First-principles data

* CaZnF$_4$(001)/cubic BN(100) interface: r²SCAN+rVV10 W$_{sep}$ 2.98 J/m2, shortest nearest-neighbor distance across the interface 1.51 Å, interface dipole barrier -2.39 eV
* CuPd(110) coating on W-terminated WC(0001) (tungsten carbide structure): r²SCAN+rVV10 W$_{sep}$ 4.51 J/m2, work of adhesion (lesser of the work of separation and twice the metal surface energy) 3.90 J/m2, angle of contact 0 °, film–substrate separation 2.21 Å